ThPdSn (F-43m) / r2SCAN with the gap of HSE06, with independent particles / extinction coefficient k of the film at 365 nm: 2.08 / Re(ñ) of the film at 365 nm: 3.06
ScHf<sub>2</sub>Ir<sub>2</sub>PdBiSb<sub>2</sub> (Imm2) / r2SCAN with the gap of HSE06, with independent particles / extinction coefficient k of the film at 365 nm: 2.47 / Re(ñ) of the film at 365 nm: 3.87
Ag<sub>6</sub>PbSnGe<sub>6</sub>Si<sub>2</sub>P<sub>12</sub> (Cm) / r2SCAN with the gap of HSE06, with independent particles / extinction coefficient k of the film at 365 nm: 2.45 / Re(ñ) of the film at 365 nm: 4.02
YZnGe (P6<sub>3</sub>/mmc) / r2SCAN, with independent particles / extinction coefficient k of the film at 365 nm: 2.45 / Re(ñ) of the film at 365 nm: 2.77
half-Heusler ZrRuTe / r2SCAN with the gap of HSE06, with independent particles / extinction coefficient k of the film at 365 nm: 2.77 / Re(ñ) of the film at 365 nm: 4.51
CuMg<sub>9</sub>O<sub>10</sub> (C2/m) / r2SCAN+U with the gap of HSE06, with independent particles / extinction coefficient k of the film at 365 nm: 0.00 / Re(ñ) of the film at 365 nm: 1.81
HfTaIr2SnBi (P-4m2) / r2SCAN with the gap of HSE06, with independent particles / extinction coefficient k of the film at 365 nm: 3.22 / Re(ñ) of the film at 365 nm: 4.40
W<sub>5</sub>Cu<sub>2</sub>Al<sub>13</sub> (I4/m) / r2SCAN, with independent particles / extinction coefficient k of the film at 365 nm: 2.90 / Re(ñ) of the film at 365 nm: 4.17